TiCoBi in F-43m, (210) surface plane, without spin polarization by GGA-PBEsol -> surface energy σ 1.8 J m-2
LiSrCaGe3 in Fmmm by r²SCAN -> shear modulus G 34 GPa, Young's modulus E 82 GPa